We ran HSE06 on r2SCAN+rVV10 geometries on Sc-substituted AlN in the zinc blende structure, with a Sc cation site fraction of 41.7% (stress-free, one quasi-random Al28Sc20N48 cell) (remark: not checked against measurements) and found that its energy relative to the wurtzite phase is 118.5 meV per formula unit. We ran LDA on ZrO₂:(Gd,F) in the polar Pca2₁ phase, 12.5% cation-site Gd and 6.25% anion-site F (stress-free, one quasi-random Zr28Gd4O60F4 cell) (remark: not checked against measurements) and found that its B_VRH is 216 GPa and its G_VRH is 99 GPa. We ran RPBE on rescaled r2SCAN geometries on a free-standing 0.97 nm diameter [110] nanowire of Ir (Fm-3m) (14 atoms per repeat) (remark: functionals differ widely on its moments) and found that its highest atom-resolved magnetic moment is 0.24 μB, its minimum local magnetic moment (negative if antiparallel to the largest) is -0.01 μB and its signed sum of atomic magnetic moments in the 14-atom cell is 1.60 μB. We ran r2SCAN+rVV10 on MeNH2 adsorbed on bare TiN(100) (coverage 0.86 per nm², intact) (remark: this method missed its lab check; the program warned about an electronic state) and found that its energy of adsorption, negative when adsorption is favorable is -1.12 eV.